We ran r2SCAN on M-fergusonite dysprosium tantalate and found that its √⟨u_a²⟩ of O at 298 K is 0.077 Å, its square root of the b-axis mean-square displacement of O at 298 K is 0.075 Å and its rms displacement of O along c at 298 K is 0.077 Å. We ran r2SCAN on Zr5CSb3 (P63/mcm) and found that its rms displacement of Zr along c at 298 K is 0.077 Å, its √⟨u_⊥c²⟩ of Zr at 298 K is 0.069 Å, its rms displacement of C along c at 298 K is 0.070 Å, its √⟨u_⊥c²⟩ of C at 298 K is 0.078 Å, its rms displacement of Sb along c at 298 K is 0.080 Å and its √⟨u_⊥c²⟩ of Sb at 298 K is 0.065 Å.